RPBE//r2SCAN+rVV10 gives a neutral Al atom on Ga's site in clean GaN(0001̄) with a 2×2 Ga-adatom reconstruction (1.05 nm² simulation cell) (remark: r2SCAN+rVV10 missed its lab check) a segregation energy from the sixth atomic layer to an adatom's place (negative if favourable) of 0.45 eV, a segregation energy from the sixth atomic layer to the second atomic layer, negative if favourable of -0.01 eV and an energy of the atom in the fourth layer relative to the sixth layer of -0.02 eV.
r2SCAN+rVV10 gives a neutral Sb atom on Si's site in clean Si(111)-2x2, adatom model (1.54 nm² simulation cell) (remark: this method missed its lab check) a segregation energy from the sixth atomic layer to an adatom's place (negative if favourable) of -1.55 eV, a segregation energy from the sixth atomic layer to the top atomic layer (a site that bears an adatom) (negative if favourable) of -1.01 eV, a segregation energy from the sixth atomic layer to the top atomic layer (a threefold site) (negative if favourable) of -1.60 eV, a segregation energy from the sixth atomic layer to the second atomic layer, negative if favourable of -0.66 eV and an E_seg (layer 6 → layer 3), negative if favorable of -0.35 eV.
r2SCAN+rVV10 gives a neutral C atom on Ge's site in clean Ge(111)-2×2 with adatoms (1.66 nm² cell) (remark: this method missed its lab check) a segregation energy from the sixth atomic layer to an adatom's place (negative if favourable) of 1.35 eV, a segregation energy from the sixth atomic layer to the top atomic layer (a site that bears an adatom) (negative if favourable) of 0.59 eV, a segregation energy from the sixth atomic layer to the top atomic layer (a threefold site) (negative if favourable) of -0.19 eV, a segregation energy from the sixth atomic layer to the second atomic layer, negative if favourable of -0.40 eV and an E_seg (layer 6 → layer 3), negative if favorable of -0.16 eV.
HSE06-D3(BJ)//r2SCAN+rVV10 gives a neutral As atom on N's site in 2×2-reconstructed GaN(0001) surface with N adatoms and H coverage (1.05 nm² simulation cell) (remark: r2SCAN+rVV10 missed its lab check) a segregation energy from the sixth atomic layer to an adatom's place (negative if favourable) of -2.96 eV, a segregation energy from the sixth atomic layer to the second atomic layer, negative if favourable of -3.86 eV and an energy of the atom in the fourth layer relative to the sixth layer of -0.32 eV.
HSE06-D3(BJ)//r2SCAN+rVV10 predicts that a neutral B atom on Ge's site in clean Ge(111)-2x2, adatom model (1.66 nm² simulation cell) (remark: r2SCAN+rVV10 missed its lab check) has a segregation energy from the sixth atomic layer to an adatom's place (negative if favourable) of 1.21 eV, a segregation energy from the sixth atomic layer to the top atomic layer (a site that bears an adatom) (negative if favourable) of 0.60 eV, a segregation energy from the sixth atomic layer to the top atomic layer (a threefold site) (negative if favourable) of 0.18 eV, a segregation energy from the sixth atomic layer to the second atomic layer, negative if favourable of -0.29 eV and an E_seg (layer 6 → layer 3), negative if favorable of -0.18 eV.
RPBE//r2SCAN+rVV10 predicts that a neutral P atom on Si's site in clean Si(111)-2x2, adatom model (1.54 nm² simulation cell) (remark: r2SCAN+rVV10 missed its lab check) has a segregation energy from the sixth atomic layer to an adatom's place (negative if favourable) of -0.25 eV, a segregation energy from the sixth atomic layer to the top atomic layer (a site that bears an adatom) (negative if favourable) of -0.37 eV, a segregation energy from the sixth atomic layer to the top atomic layer (a threefold site) (negative if favourable) of -1.18 eV, a segregation energy from the sixth atomic layer to the second atomic layer, negative if favourable of -0.43 eV and an E_seg (layer 6 → layer 3), negative if favorable of -0.35 eV.
HSE06-D3(BJ)//r2SCAN+rVV10 gives a neutral In atom on Ga's site in clean GaN(0001̄) with a 2×2 Ga-adatom reconstruction (1.05 nm² simulation cell) (remark: r2SCAN+rVV10 missed its lab check) a segregation energy from the sixth atomic layer to an adatom's place (negative if favourable) of -0.88 eV, a segregation energy from the sixth atomic layer to the second atomic layer, negative if favourable of -1.13 eV and an energy of the atom in the fourth layer relative to the sixth layer of -0.05 eV.